Sc4NSe2S [P2/m] was studied in r²SCAN, where its interband ε_2 at 3 eV equals 4.4 and its interband ε_2 at 5 eV equals 8.0. Within r²SCAN, Y2AgAl [P4/mmm] is found to have an interband ε_2 at 0.5 eV of 13, an interband ε_2 at 0.75 eV of 11, an interband ε_2 at 1 eV of 14, an interband ε_2 at 1.25 eV of 20, an interband ε_2 at 1.5 eV of 21 and an interband ε_2 at 2 eV of 16. SrCa2Pt2 [Cmc2_1] was studied in r²SCAN, where its interband ε_2 at 3 eV equals 7.0 and its interband ε_2 at 5 eV equals 4.5. Y3Mg3RhPtCu [P-6] was studied in r²SCAN, where its interband ε_2 at 3 eV equals 11 and its interband ε_2 at 5 eV equals 4.6. Zr2Ru5AlB2 [P4/mbm] was studied in r²SCAN, where its interband ε_2 at 0.5 eV equals 59, its interband ε_2 at 0.75 eV equals 42, its interband ε_2 at 1 eV equals 30, its interband ε_2 at 1.25 eV equals 21, its interband ε_2 at 1.5 eV equals 17 and its interband ε_2 at 2 eV equals 17. Within r²SCAN, ScPS [Pnma] is found to have an interband ε_2 at 0.5 eV of 0.61, an interband ε_2 at 0.75 eV of 2.3, an interband ε_2 at 1 eV of 3.2, an interband ε_2 at 1.25 eV of 6.6, an interband ε_2 at 1.5 eV of 8.3 and an interband ε_2 at 2 eV of 8.0. Y2Pd4GaAl3 [P-4m2] was studied in r²SCAN, where its interband ε_2 at 0.5 eV equals 101, its interband ε_2 at 0.75 eV equals 41, its interband ε_2 at 1 eV equals 24, its interband ε_2 at 1.25 eV equals 17, its interband ε_2 at 1.5 eV equals 14 and its interband ε_2 at 2 eV equals 8.1. Pd2Bi3 [R-3c] was studied in r2SCAN+rVV10, where its interband ε_2 at 3 eV equals 11 and its interband ε_2 at 5 eV equals 4.0. Within r²SCAN, Hf2TiNi2Pd2P4 [Pm] is found to have an interband ε_2 at 0.5 eV of 20, an interband ε_2 at 0.75 eV of 22, an interband ε_2 at 1 eV of 37, an interband ε_2 at 1.25 eV of 27, an interband ε_2 at 1.5 eV of 26 and an interband ε_2 at 2 eV of 23. Within r2SCAN+U+rVV10, NiTeF2 [R-3m] is found to have an interband ε_2 at 3 eV of 1.8 and an interband ε_2 at 5 eV of 0.27. Within r²SCAN, Y5NiZn4 [P4/mmm] is found to have an interband ε_2 at 0.5 eV of 50, an interband ε_2 at 0.75 eV of 30, an interband ε_2 at 1 eV of 24, an interband ε_2 at 1.25 eV of 14, an interband ε_2 at 1.5 eV of 14 and an interband ε_2 at 2 eV of 14. Within r²SCAN, Sr3Ni3Ga4 [R3m] is found to have an interband ε_2 at 3 eV of 8.8 and an interband ε_2 at 5 eV of 4.8. YbGa5 [I4/mmm] was studied in r²SCAN, where its interband ε_2 at 0.5 eV equals 52, its interband ε_2 at 0.75 eV equals 49, its interband ε_2 at 1 eV equals 33, its interband ε_2 at 1.25 eV equals 36, its interband ε_2 at 1.5 eV equals 37 and its interband ε_2 at 2 eV equals 27. Within r²SCAN, Ca5Pd6Ag [Immm] is found to have an interband ε_2 at 0.5 eV of 57, an interband ε_2 at 0.75 eV of 43, an interband ε_2 at 1 eV of 27, an interband ε_2 at 1.25 eV of 18, an interband ε_2 at 1.5 eV of 11 and an interband ε_2 at 2 eV of 8.6. CuAu6Ge [I4/mmm] was studied in r²SCAN, where its interband ε_2 at 0.5 eV equals 140, its interband ε_2 at 0.75 eV equals 62, its interband ε_2 at 1 eV equals 31, its interband ε_2 at 1.25 eV equals 23, its interband ε_2 at 1.5 eV equals 17 and its interband ε_2 at 2 eV equals 12. VNi15Si4 [P4/mmm] was studied in r²SCAN, where its interband ε_2 at 0.5 eV equals 34, its interband ε_2 at 0.75 eV equals 49, its interband ε_2 at 1 eV equals 58, its interband ε_2 at 1.25 eV equals 65, its interband ε_2 at 1.5 eV equals 56 and its interband ε_2 at 2 eV equals 32. Within r²SCAN, SrY2Ag2Al7 [R-3m] is found to have an interband ε_2 at 3 eV of 15 and an interband ε_2 at 5 eV of 5.6. Within r²SCAN, Ti3MoZn2 [Cmmm] is found to have an interband ε_2 at 0.5 eV of 61, an interband ε_2 at 0.75 eV of 42, an interband ε_2 at 1 eV of 33, an interband ε_2 at 1.25 eV of 27, an interband ε_2 at 1.5 eV of 28 and an interband ε_2 at 2 eV of 25. Within r²SCAN, Ba2In2Sn7 [C2/m] is found to have an interband ε_2 at 3 eV of 15 and an interband ε_2 at 5 eV of 4.9. Within r²SCAN, HfPd5Sb [P4/mmm] is found to have an interband ε_2 at 0.5 eV of 26, an interband ε_2 at 0.75 eV of 53, an interband ε_2 at 1 eV of 37, an interband ε_2 at 1.25 eV of 24, an interband ε_2 at 1.5 eV of 24 and an interband ε_2 at 2 eV of 29. Within r²SCAN, ZnInGa5 [P4/mmm] is found to have an interband ε_2 at 3 eV of 9.0 and an interband ε_2 at 5 eV of 1.5. CuSn2SeS3 [R-3m] was studied in r²SCAN, where its interband ε_2 at 0.5 eV equals 2.6, its interband ε_2 at 0.75 eV equals 0.92, its interband ε_2 at 1 eV equals 0.68, its interband ε_2 at 1.25 eV equals 1.5, its interband ε_2 at 1.5 eV equals 3.9 and its interband ε_2 at 2 eV equals 5.2. Ba2AuBi2 [C2/m] was studied in r2SCAN+rVV10, where its interband ε_2 at 3 eV equals 9.8 and its interband ε_2 at 5 eV equals 6.9. Within r²SCAN, ZrMnCoP2 [I-4m2] is found to have an interband ε_2 at 0.5 eV of 52, an interband ε_2 at 0.75 eV of 48, an interband ε_2 at 1 eV of 36, an interband ε_2 at 1.25 eV of 27, an interband ε_2 at 1.5 eV of 21 and an interband ε_2 at 2 eV of 15.